- ZrNHCl2 in Pnma, No. 62: r²SCAN+rVV10 E_form -1.40 eV atom⁻¹
- NaSi2BO6 in I41/a: DFT-r2SCAN electronic part of the relative permittivity (ε_el) 2.39, lowest optical phonon frequency 52 cm^-1, max. Gamma-point phonon frequency (incl. LO/TO splitting) 1202 cm^-1, negative-permittivity bandwidth in the 770–1250 cm⁻¹ range 119 cm^-1
- ThAsSe in P4/nmm, No. 129: r²SCAN+rVV10 flat-surface solar absorptance 53 %, LSPR quality factor −ε′/ε″ (λ = 633 nm) 0.00, reflectivity at 633 nm 25 %, T_vis (daylight, 200 nm thick film) 2 %, polarization-dependent reflectance difference (633 nm) 15 points, intermediate principal plasma energy normalized to the largest 1
- alpha-ZnCl2: DD-r²SCANH with spin-orbit coupling computed VBM–CBM gap 7.31 eV
- ZnGa2AsP2H3Se in Pm: DFT-HSE06 computed min. direct gap 2.47 eV, volumetric mass density 3.75 g/cc, energy above the lowest-energy combination of other phases 32 meV/atom
- SrPbI4 (strontium lead iodide) in P2/c, No. 13: r²SCAN+rVV10 E_form -1.29 eV atom⁻¹
- KBF4 in Cmcm, No. 63: r²SCAN+rVV10 low-frequency dielectric constant 3.8
- Na2PdF (sodium palladium fluoride) in R-3m, No. 166: DFT-PBEsol smallest principal value of the phonon-limited resistivity tensor at room temperature 9.06 μΩ cm, electrical resistivity anisotropy ratio (max/min) 13.23, resistivity due to phonon scattering at 77 K, calculated with Ziman's formula 2.81 μΩ cm, phonon-limited (1/ρ)(dρ/dT) at room temperature 0.35 % per K, Drude transport lifetime τ_tr at room temperature 22.3 fs, plasma frequency (PBEsol) 4.09 eV
- Li2PdGa2 in I41/amd: DFT-PBE magnetic moment per atom 0.00 μB/atom
- Ca(ClO2)2 in C2, No. 5: DFT-r2SCAN computed min. direct gap 2.01 eV
- LiHBrCl in Pmn2_1, No. 31: DFT-r2SCAN V/N 19.2 A^3/atom
- CuGe2O3(PO4) in R3, No. 146: DFT-HSE06 computed VBM–CBM gap 2.70 eV
- ordered GaPSe0.75S3.25 in P1, No. 1: DD-RSH-CAM with spin-orbit coupling computed E_g^dir − E_g (DD-RSH-CAM) 0.18 eV
- stannite-type CuMn2InSe4: r²SCAN, under hydrostatic pressure B (hydrostatic compression) 56 GPa
- Hf-Co-Sn compound HfCoSn in P-62m, No. 189: r²SCAN, from the Fermi surface directionally averaged Drude plasma energy 2.09 eV
- Ge2Sb2Se3S2 in Cm, No. 8: DFT-HSE06 computed VBM–CBM gap 0.35 eV